Computed values

Formula & Case & Method & Remark & r_rms of the extra electron's orbital in the relaxed anion [Å] \\
\hline
gaseous Cu(nacnac)(NCMe) & name: (acetonitrile)(N,N'-dimethyl-2,4-pentanediiminato)copper & ωB97M-V//ωB97X-D3(BJ) & the ion is at best metastable & 1.9 \\